Compound & Symmetry & Method & Bulk modulus [GPa] \\
\hline
Cs3BaCu4(SO4)8 & P1 & r²SCAN+U & 37 \\